[transition-state theory on HSE06-D3(BJ)//r²SCAN+rVV10] Cl-covered Si(001)-2×1, reaction SiH4(g) + Cl* → H* + SiH3Cl(g) (exchange with a surface group; the two bonds swap partners) at a surface Si atom, 2.36 nm² cell (remark: not checked against measurements): log10 of the number of barrier crossings per second per free site from the gas at 1 Torr, 400 °C = -7.7, log10 of the number of barrier crossings per second per free site from the gas at 1 Torr, 600 °C = -5.2, log10 of the number of barrier crossings per second per free site from the gas at 1 Torr, 800 °C = -3.6, log10 of the number of barrier crossings per second per free site from the gas at 1 Torr, 1000 °C = -2.5